First-principles data

Compound, Symmetry, System, Method, WF [eV]
Eu2Y intermetallic, "I4/mmm, No. 139", (107) surface, r2SCAN+rVV10, 2.88
ScZnGa2 intermetallic, "P4/mmm, No. 123", (110) surface, DFT (LDA), 4.19
zirconium ruthenium oxide (Zr3RuO), "Cmcm, No. 63", (130) surface, DFT (LDA), 4.11
hafnium nickel silicide (HfNi6Si4), "R-3m, No. 166", "(11-23) surface, spin-paired calculation", DFT-PBEsol, 4.69